DFT (r2SCAN) run on Ce2Pt8P [Amm2] finished: D(EF) with spin-orbit interaction = 0.61 per eV per atom
DFT (r2SCAN) run on LiPbRu2O8 [C2/m] finished: enthalpy of formation = -1.08 eV atom⁻¹
r²SCAN+rVV10 run on CH5S [Cc] finished: volume per atom = 11.1 Å3/atom
hybrid DFT (HSE06) run on EuZn2As2 [P-3m1] finished: computed Eg (direct) = 0.85 eV
DFT (r2SCAN) run on YPd3Au2 [Cmmm] finished: λ at the reflectance dip = 400 nm, R_min at the reflectivity dip = 45 %
r²SCAN+rVV10 shifted to the HSE06 gap run on K2SnSe3 [P-1] finished: computed absorption onset relative to the band gap = 0.06 eV, photon energy at which the direct absorption coefficient reaches 10 μm⁻¹ = 3.02 eV, direct absorption coefficient at 589 nm = 0.00 per μm, ideal PCE at 0.5 μm absorber thickness (direct transitions only) = 9.1 %
DFT (r2SCAN) run on FeRh6Al5 [Cmmm] finished: electric field gradient (EFG) Vzz at iron nuclei = 0.56 ×10²¹ V/m², Fe-site field-gradient asymmetry parameter = 0.01
DFT (r2SCAN) run on Sr3Ni7B2 [R-3m] finished: volume per atom = 14.4 Å3/atom